Computed values

amorphous InGaZnO₄, O atom (bonded to 2 In and 2 Zn at 1.96 to 2.30 Å), defect-free, melt-quenched sample 4 by LAK on r2SCAN geometries (remark: such values missed their lab check; a learned potential made the glass) => ¹⁷O QCC (C_Q) -2.96 MHz